Calculated properties

Q: What does r²SCAN give for carbon on the silicon site near the interface of SiO2 with the polar faces of 4H-SiC (model 3) (a-SiO2/4H-SiC(0001) Si-face, interface 1, 4.1 Å into the a-SiO2, site bonded to 4 O) (remark: one site in one model; shallow levels aren't counted; includes a wider rearrangement of the stack)?
A: The energetically favored charge state across the whole 4H-SiC bandgap is 0.00 e.